Formula & Space group & Method & E$_f$ [eV/atom] \\
\hline
In$_2$HgS$_4$ & Fd$\bar{3}$m & DFT (PBE) & -0.47 \\
tetragonal AuCsI$_3$ perovskite & I4/mmm & r2SCAN+rVV10 & -0.82 \\
VCuRb$_2$S$_4$ & Fddd & optB86b-vdW & -1.10 \\
Sn$_2$BaS$_5$ & Pccn & DFT (r2SCAN) & -1.02 \\